We ran BEEF-vdW on rescaled rev-vdW-DF2 geometries on a single Cu-for-Ni substitution 1.4 Å under the terminating Al plane of NiAl(100) (remark: the same calculation in rev-vdW-DF2 missed its lab check on pure metals) and found that its seg. energy (ref. like site at depth 4.3 Å, negative favors this site) is -0.01 eV. When H_Si in δ-Ni2Si(100) (Ni termination, depth 0.6 Å) (axes b < a < c, H sits at the side of the vacancy, whose formation is included) is calculated with rev-vdW-DF2 (remark: this method missed its lab check on pure metals), the seg. energy (ref. like site at depth 3.5 Å, negative favors this site) is 0.12 eV. When interstitial helium at a coherent (111) twin boundary in indium monophosphide (F-43m) (rotation-type twin, total supercell charge 0) is calculated with HSE06 on r2SCAN geometries (VASP) (remark: not checked against measurements), the segregation energy at the lowest-energy site in the fault (negative = bound) is -0.190 eV. When Fe on Re's site at the I2 stacking fault on (0001) in Re (P63/mmc) is calculated with r2SCAN (remark: not checked against measurements), the segregation energy at the site closest to the fault plane (negative = bound) is -0.125 eV. When Zr_Co in CoSi(100) (Co/Si-terminated, site depth 3.0 Å) is calculated with RPBE on rescaled rev-vdW-DF2 geometries (remark: the same calculation in rev-vdW-DF2 missed its lab check on pure metals), the seg. energy (ref. like site at depth 4.3 Å, negative favors this site) is -1.11 eV. We ran r2SCAN (VASP) on Na on Cd's site at the I2 stacking fault on (0001) in CdSe (P63mc) (charge -1) (remark: not checked against measurements; uncertain by about 0.01 eV from the potential step across the fault) and found that its dopant segregation energy at the site closest to the fault plane, taken from the side of the polar fault with the lower dopant energy, negative values meaning segregation is favored is 0.034 eV and its dopant segregation energy at the most favorable site near the fault, taken from the side of the polar fault with the lower dopant energy, negative values meaning segregation is favored is 0.006 eV. When Rh substituted for one Ta atom 0.6 Å beneath the N-terminated (10-11) surface of ε-TaN is calculated with RPBE on rescaled rev-vdW-DF2 geometries (remark: the same calculation in rev-vdW-DF2 missed its lab check on pure metals; reference state: metastable, as a structure with a displaced host atom lies lower), the seg. energy (ref. like site at depth 3.7 Å, negative favors this site) is -2.74 eV.